orthorhombic AgAu<sub>2</sub>Ca in Cmcm, Mössbauer signal from 197Au nuclei by DFT (r2SCAN) => Au quadrupole splitting 0.95 mm/s, V<sub>zz</sub> at the Au nucleus 8.97 ×10²¹ V/m², EFG asymmetry parameter η at the Au site 0.04
TeO<sub>2</sub> glass, carbon at an interstitial site, mean over sites by hybrid DFT (HSE06) (remark: this method missed its lab check; a learned potential made the glass) => vertical defect level above E<sub>v</sub>, charge state +2 to +3 0.30 eV, unrelaxed charge transition level, energy below E<sub>CBM</sub>, +2 → +3 in the +2 geometry 3.61 eV
triclinic BiO<sub>11</sub>Sr<sub>2</sub>V<sub>3</sub> in P-1, vanadium on the bismuth site by r²SCAN with HSE06 band edges (remark: further charges may be stable) => zero-phonon line (ZPL) for hole capture at q = 0 2.17 eV, Franck-Condon shift d<sub>FC</sub> for capture of a hole by a center of charge 0 0.79 eV, avg. phonon energy (h⁺ capture at q = 0) 85 meV, HR factor S, lower limit (h⁺ capture, charge state 0) 9.3, classical barrier height E<sub>b</sub> for nonradiative h⁺ capture at q = 0 0.60 eV, emission maximum assuming radiative hole capture by a center of charge 0 1.38 eV
V2Ir2Pd in P4/mbm by DFT (r2SCAN) => magnitude of C<sub>Q</sub>(Ir) 85.6 MHz, maximum iridium nuclear quadrupole resonance (NQR) frequency 43.3 MHz, V<sub>zz</sub> at the Pd nucleus -0.43 ×10²¹ V/m², EFG asymmetry parameter η at the Pd site 0.00, magnitude of C<sub>Q</sub>(Pd) 6.80 MHz, maximum palladium nuclear quadrupole resonance (NQR) frequency 2.04 MHz